{"formula": "missing Si atom near the SiO2/4H-SiC(1-100) interface", "case": "in 4H-SiC, d = 2.8 Å from interface 1, site CN = 4 (C)", "xc": "TASK", "remark": "one site in one model; the defect moves or rebonds away from this site; the same calculation in HSE06 missed its lab check", "transition level above valence band of 4H-SiC (+2/+1) [eV]": 0.91, "transition level above valence band of 4H-SiC (+1/-1) [eV]": 1.37}